Simulation summary

Crystal, Symmetry, Method, Nearest neighbours (Mo–N) [Å], Nearest neighbours (Na–N) [Å], Nearest neighbours (Ba–N) [Å]
NaBaMoN3, No. 15, DFT (r2SCAN), 1.82, 2.38, 2.86